DFT results

According to r2SCAN, TiPd4 in I4/m has an interband ε2 (0.5 eV) of 66, an interband ε2 (0.75 eV) of 52, an interband ε2 (1 eV) of 44, an interband ε2 (1.25 eV) of 37, an interband ε2 (1.5 eV) of 39 and an interband ε2 (2 eV) of 38.
According to r2SCAN+rVV10, Sr2SnSb2 in P4/mbm has an interband ε2 (3 eV) of 13 and an interband ε2 (5 eV) of 5.6.
According to r2SCAN, Mg3In4Al in I4/mmm has an interband ε2 (3 eV) of 5.6 and an interband ε2 (5 eV) of 1.0.
At the r2SCAN level, AlB2-type yttrium diboride shows an interband ε2 (3 eV) of 7.3 and an interband ε2 (5 eV) of 8.5.